{"compound": "HfZr₃O₈", "space_group": "I-42m", "system": "pressure: 6 GPa", "method": "rVV10", "computed band gap [eV]": 4.19}
{"compound": "Ba₃Mn₂O₈", "space_group": "R-3m", "method": "HSE06", "computed band gap [eV]": 3.26}
{"compound": "In₂SeS", "system": "freestanding sheet, biaxially strained in plane by +2.4%", "method": "PBEsol", "computed band gap [eV]": 1.38}
{"compound": "2H-CuInO₂", "space_group": "P6₃/mmc", "method": "r2SCAN", "computed band gap [eV]": 0.66}
{"compound": "GeSe", "system": "freestanding sheet", "method": "PW91", "computed band gap [eV]": 1.16}
{"compound": "AlN", "space_group": "P6₃/mmc", "system": "optimized from the NiAs prototype", "method": "GW (G₀W₀@PBE)", "computed band gap [eV]": 6.24, "experimental value": "AlN (wurtzite, P63mc): band gap = 5.9 eV (300 K)"}
{"compound": "β-HfNCl", "system": "ε_biax = +1.5% in the (0001) plane", "method": "LDA", "computed band gap [eV]": 2.11, "experimental value": "unstrained HfNCl (β, R-3m): band gap = 3.5 eV (indirect, approximate)"}
{"compound": "TiSiN₂O", "space_group": "Cc", "system": "ε_biax = -1.2% in the (001) plane", "method": "RPBE", "computed band gap [eV]": 2.64}